According to r2SCAN+rVV10, an In adatom on Ru(0001) (remark: the program warned about an electronic state) has a d_min(adatom–Ru) at the saddle point of the lowest-energy hopping path of 2.68 angstrom, an adatom height at the transition state of the easiest hop, relative to the clean surface's outermost atom of 2.28 angstrom, a q_Bader at the saddle point of the easiest hop of 0.38 e and an unsigned Hirshfeld spin moment of the adatom in the transition state for the easiest hop of 0.00 μB.